| formula | space group | system | functional | remark | result |
|---|---|---|---|---|---|
| Au₈Ni | I4/mmm | - | MACE-MPA-0 (machine-learned potential) | - | bulk modulus K 139 GPa |
| Y5Ni2As | Fmmm | neutral Y interstitial, 32-atom cell, from the pure elements | optPBE-vdW | doubtful: it includes the strain energy of another functional's geometry | defect formation energy 3.5 eV |
| K2NiF4-type C2S | - | vanadium dopant on a Si site, site fraction 1/9 | r²SCAN+D3(BJ) | - | energy of substitution 1.1 eV |
| Co₃Ge₂ | C2/m | - | GGA-PBEsol | - | D(E) averaged from about 0.4 eV below to about 0.4 eV above E_F 0.662 states/eV per atom |
| Co₃NRh | Pm3̄m | neutral Co-on-Rh antisite (CoRh), 40 atoms per supercell | TASK | - | D(E) averaged from about 0.4 eV below to about 0.4 eV above E_F 0.828 states/eV per atom; spin polarisation near the Fermi level -87.66 %; net μ_spin per cell 54.56 μ_B; maximum local spin moment 2.021 μ_B |
| rutile-type calcium chloride | - | (1 0 1) face, 6.9-Å-thick slab | GGA-PBEsol | - | ionisation energy 7.4 eV |
| Re₂S₃Se | P1̄ | free-standing 2D crystal, 1-layer-thick film | HSE06+D3(BJ) | - | computed direct gap E_g,dir 1.909 eV |
| AlAs₄Ga₇P₄ | P1̄ | - | HISS+SOC | - | computed band gap 0.0 eV |